Simulation summary

Calculations on the Mg-P pair (Mg_Si–P_Si) in 4H-silicon carbide (4H polytype, charge 0, spin 1/2, on the quasi-cubic site of Si and the quasi-cubic site of Si, about C1 symmetry, nucleus: C with 3 Si at 1.85 to 1.87 Å and 1 Mg at 2.19 Å, with the most spin) with r²SCAN on HSE06 geometries yield a net spin on the atom (in its Voronoi cell) of 0.507 electrons.